Computed values

With HSE06, we obtain for Ge substituting for Ni in Zr3NiO (Cmcm) (1 in 6) a near-Fermi-level density of states (DOS, window half-width ≈ 0.4 eV) of 0.489 states/eV per atom.
Calculations on Ge_C in Ta₃AlC₂ MAX phase (on 1 of 16 sublattice sites) with r2SCAN+SOC yield a near-Fermi-level density of states (DOS, window half-width ≈ 0.4 eV) of 0.206 states/eV per atom.
With HSE06, we obtain for Va_Cu⁰ in trigonal Ca₂MgCu₂ (P3̄m1) (cell size N_atoms = 30) a near-Fermi-level density of states (DOS, window half-width ≈ 0.4 eV) of 0.544 states/eV per atom.
With HSE06, we obtain for In_Cu in orthorhombic La₂Cu₂O₅ (Pbam) (on 1 of 8 sublattice sites) a near-Fermi-level density of states (DOS, window half-width ≈ 0.4 eV) of 0.162 states/eV per atom.
With r2SCAN+D3(BJ), we obtain for N_O in tetragonal La₃SnO₂ (I4/mmm) (on 1 of 10 sublattice sites) a near-Fermi-level density of states (DOS, window half-width ≈ 0.4 eV) of 0.328 states/eV per atom.
With r2SCAN, we obtain for Sn5Si3Ge2 (Cm) a near-Fermi-level density of states (DOS, window half-width ≈ 0.4 eV) of 0.064 states/eV per atom and a SnGe–SnSi mixing energy (Cm endmembers as reference) of 7.691 meV/atom.
With HSEsol, we obtain for Te_As in orthorhombic BiAsSe (Pnma) (on 1 of 8 sublattice sites) a near-Fermi-level density of states (DOS, window half-width ≈ 0.4 eV) of 0.165 states/eV per atom.
With PBEsol, we obtain for Va_Pd⁰ (site 4 of 6) in tetragonal Pd₉GaSn₂ (I4mm) (cell size N_atoms = 24) a near-Fermi-level density of states (DOS, window half-width ≈ 0.4 eV) of 0.410 states/eV per atom.
With PBEsol, we obtain for orthorhombic HfTi₂Fe₃Ir₃Ga₃ (Imm2) a near-Fermi-level density of states (DOS, window half-width ≈ 0.4 eV) of 0.344 states/eV per atom.
Calculations on monoclinic Ta₂MoWS₃Se₅ (Cm) with r2SCAN+D3(BJ) yield a near-Fermi-level density of states (DOS, window half-width ≈ 0.4 eV) of 0.331 states/eV per atom and a Ta₂Mo₂S₃Se₅–Ta₂W₂S₃Se₅ mixing energy (Cm endmembers as reference) of -0.615 meV/atom.
Calculations on Va_Mg⁰ in triclinic Mg₂Pt₃Pd₈ (P1̄) (cell size N_atoms = 26) with PBEsol yield a near-Fermi-level density of states (DOS, window half-width ≈ 0.4 eV) of 1.189 states/eV per atom.
Calculations on a neutral Mn-on-Al antisite in Sc2Mn3Al (R-3m) (24-atom cell) with r2SCAN+rVV10 (remark: doubtful) yield a near-Fermi-level density of states (DOS, window half-width ≈ 0.4 eV) of 1.126 states/eV per atom, a spin polarization near the Fermi level of -20.39 %, a total spin moment per cell of 20.97 μB and a largest on-site spin moment of 2.918 μB.